Simulation summary

r2SCAN run on MnFe5PtPd in Amm2, Au substituting for Pd, 1 in 4 finished: density of states within about 0.4 eV of the Fermi level = 0.634 states/eV per atom, spin polarisation near the Fermi level = -55.44 %, net spin moment of the cell = 76.51 μB, largest spin moment on one atom = 3.826 μB